First-principles data

When K₃NaCr₂Br₉ (space group P-3m1) is calculated with HSE06 hybrid DFT, the magnitude of the largest Cr magnetic moment within atomic spheres is 3.25 Bohr magnetons.

When La7AgMn8O24 (space group Pm-3m) is calculated with HSE06 hybrid DFT, the magnitude of the largest Mn magnetic moment within atomic spheres is 3.28 Bohr magnetons.

We ran HSE06 hybrid DFT on K₃CaIrO₆ (space group R-3c) and found that its magnitude of the largest Ir magnetic moment within atomic spheres is 0.80 Bohr magnetons and its magnitude of the largest O magnetic moment within atomic spheres is 0.12 Bohr magnetons.

When NaCu₂ThCl₈ (space group P-1) is calculated with HSE06 hybrid DFT, the magnitude of the largest Cu magnetic moment within atomic spheres is 0.36 Bohr magnetons.

We ran HSE06 hybrid DFT on C8H6Cl2CuN2 (space group C2/m) and found that its magnitude of the largest Cu magnetic moment within atomic spheres is 0.68 Bohr magnetons.

We ran HSE06 hybrid DFT on Sr2CuFeO6 (space group P4/mmm) and found that its magnitude of the largest Fe magnetic moment within atomic spheres is 3.40 Bohr magnetons, its magnitude of the largest Cu magnetic moment within atomic spheres is 0.19 Bohr magnetons and its magnitude of the largest O magnetic moment within atomic spheres is 0.11 Bohr magnetons.

We ran HSE06 hybrid DFT on Cs₃TlCr₂Br₉ (space group P-3m1) and found that its magnitude of the largest Cr magnetic moment within atomic spheres is 3.32 Bohr magnetons.

We ran HSE06 hybrid DFT on La₂MgVO₆ (space group P2₁/c) and found that its magnitude of the largest V magnetic moment within atomic spheres is 0.77 Bohr magnetons.